DFT results

- monoclinic Ca$_{2}$AlBiO$_{6}$ in P2$_{1}$/c, #14: PBEsol shear modulus (Hill average) 81.19 GPa, Young's modulus (Hill average) 206.8 GPa, Poisson's ratio (Hill average) 0.273, longitudinal speed of sound in a polycrystal 6.674 km/s, transverse speed of sound in a polycrystal 3.727 km/s
- (010)-oriented beta-SrHN surface, t$_{film}$ = 5.8 Å: GW (G0W0 from r2SCAN) theoretical band gap 2.19 eV
- (110)-oriented tetragonal V$_{2}$RhPd$_{2}$ surface in I4/mmm, #139, t$_{film}$ = 3.8 Å: r2SCAN surface energy 2.27 J/m²
- orthorhombic Zr$_{2}$Zn$_{3}$ in Cmcm, #63: PBEsol elastic Debye temperature 324.0 K
- orthorhombic Mg$_{2}$GeO$_{4}$ in Pbam, #55, neutral missing Mg atom, supercell of 28 atoms: WC net spin moment of the cell 2 μB, largest spin moment on one atom 0.589 μB
- SrBiO3 in C2/c, Sn substituting for Bi (site 2 of 2), 1 in 8: r2SCAN substitution energy -1.53 eV
- orthorhombic Ca$_{3}$Ag$_{2}$Zn in Cmmm, #65, neutral missing Ag atom, supercell of 24 atoms: r2SCAN+D4 density of states within about 0.4 eV of the Fermi level 0.689 states/eV per atom
- triclinic K$_{3}$H$_{2}$GeNO$_{3}$ in P$\bar{1}$, #2, Ge-site In, substituted fraction x = 1/4: r2SCAN+D3(BJ) net spin moment of the cell 1 μB, largest spin moment on one atom 0.481 μB
- (110)-oriented tetragonal FeCo$_{2}$Pt$_{5}$Ni$_{2}$ surface in P4/mmm, #123, t$_{film}$ = 3.8 Å: HSE06 theoretical band gap 0.00 eV
- Nb3Ir in Pm-3n, Li substituting for Nb, 1 in 24: r2SCAN lattice constant a 5.135 Å, mean distance from the doped site to its 14 nearest neighbours 2.966 Å, change in volume per atom -0.902 %
- HfRuSi in Pnma, (100) surface, 9.5 Å film: BLYP density of states within about 0.2 eV of the Fermi level 0.770 states/eV per atom
- 2H-MoSe$_{2}$, Mo-site Ge, substituted fraction x = 1/8: optB88-vdW (remark: doubtful: the moment doesn't fit the electron count, so bands are partly filled on this k-mesh) theoretical gap between filled and empty levels 0.000 eV
- cubic Hf$_{3}$N$_{4}$ in I$\bar{4}$3d, #220, Hf-site Li, substituted fraction x = 1/12: r2SCAN substitution energy 6.44 eV
- (110)-oriented tetragonal VRhNiZn surface in P4mm, #99, t$_{film}$ = 7.7 Å: PBEsol work function 4.87 eV
- monoclinic Mn$_{3}$V$_{2}$PtC$_{2}$ in Cm, #8: r2SCAN+rVV10 (remark: doubtful) density of states within about 0.4 eV of the Fermi level 0.612 states/eV per atom, spin polarisation near the Fermi level 5.93 %, largest spin moment on one atom 2.625 μB
- trigonal Bi$_{4}$Sb$_{2}$Se$_{3}$Te$_{6}$ in P3m1, #156, neutral Bi antisite on the Sb site (next to 3 Se and 3 Te), supercell size: 60 atoms, reference: pure elements: HSE06+D3(BJ) (remark: doubtful: it includes the strain energy of another functional's geometry) formation energy -0.52 eV